Task: estimate the HSE result for a (112̄0)-oriented surface of ZnSn₂Bi intermetallic (R3m, #160) (8.7 Å film) (remark: doubtful: it includes the strain energy of another functional's geometry).
Answer: γ_surf 0.34 J/m²

Task: estimate the r²SCAN result for Cd substituting for Zn in SrPt2ZnIn (I-4m2) (1 in 5).
Answer: density of states within about 0.4 eV of the Fermi energy 0.413 states/eV per atom

Q: What does PET-OMat-S (machine-learned potential) give for ordered CuInTe₁.₅S₀.₅ (C2, #5)?
A: The volume is 28.5 Å³ per atom.

Q: What does r²SCAN give for the (10-10) surface of W3Mo3Al2 (R32) (4.0 Å film)?
A: The work function Φ is 4.27 eV.

Task: estimate the HSE result for Sr₂SbBr(112̄0) surface (R3̄m, #166) (9.5 Å film).
Answer: theoretical E_g (direct) 1.464 eV

Q: What does r2SCAN+SOC give for the (11-20) surface of RuRh2Pd (R-3m) (6.7 Å film)?
A: The γ_surf is 2.50 J/m².

Task: estimate the r²SCAN result for neutral Rh on the Al site (8-fold site) in Rh₃NiAl₄ intermetallic (P4/mmm, #123) (32-atom cell, from the pure elements).
Answer: formation energy 3.14 eV

Q: What does HSE give for a (100)-oriented surface of BaPd₂Ag₄ intermetallic (I4/mmm, #139) (10.5 Å film) (remark: doubtful: it includes the strain energy of another functional's geometry)?
A: The γ_surf is 0.63 J/m².